When rhombohedral S1 Sb2 Te2 in R-3m is calculated with r2SCAN+rVV10, the bulk modulus is 32 GPa.
We ran r²SCAN on hexagonal Al1 Tb3 in P6_3/mmc and found that its bulk modulus is 50 GPa.
We ran r²SCAN on hexagonal Os1 Re14 Ru1 in P-6m2 and found that its bulk modulus is 385 GPa.
When Cd4Te3Se in Pmm2 is calculated with r2SCAN+rVV10, the bulk modulus is 45 GPa.
When monoclinic Mo1 O4 Pt2 in C2/c is calculated with r²SCAN, the bulk modulus is 134 GPa.
When rhombohedral Al2 C3 Y2 in R-3m is calculated with r²SCAN, the bulk modulus is 144 GPa.
We ran r2SCAN+rVV10 on tetragonal As4 Cd1 Zn1 in P4_1 and found that its bulk modulus is 58 GPa.
When orthorhombic Ba1 Cu2 O4 in Fmmm is calculated with r2SCAN+rVV10, the bulk modulus is 72 GPa.
We ran r²SCAN on monoclinic As1 Sn1 Te3 in P2_1/m and found that its bulk modulus is 25 GPa.
When Hg3TeSe2 in Cc is calculated with r2SCAN+rVV10, the bulk modulus is 49 GPa.
We ran r²SCAN on Cu2CdTiS4 in Pc and found that its bulk modulus is 77 GPa.
When monoclinic As1 Pt6 S11 in P2/m is calculated with r²SCAN, the bulk modulus is 51 GPa.